First-principles data

Compound, Symmetry, Functional, Lowest zone-center optical phonon frequency (negative if imaginary) [cm^-1], Average ε_∞, Long-wavelength refractive index n_∞ averaged over polarisation directions
tetragonal NaBaSeF, P4/nmm, DFT-r2SCAN, 62.75, 3.721, 1.929